| Compound | Case | Theory | Remark | Shortest Si–O interatomic distance involving the solute [Å] | Shortest Si–Cu interatomic distance involving the solute [Å] | Bader charge on the Si solute atom [e] | Atomic volume of the Si solute (Voronoi) [Å³] |
|---|---|---|---|---|---|---|---|
| Si at the Cu(111)/α-quartz SiO₂(0001) coincidence interface with O-terminated SiO₂ | site of lowest segregation energy, one solute atom per 0.66 nm², near-coincidence match of 4:1 surface cells, in-plane rotation 0°, misfit accommodated by straining SiO₂ 2.8% and 2.8% | r²SCAN | an idealized interface, with no sites tried inside the SiO2 | 1.62 | 2.24 | 2.00 | 11.4 |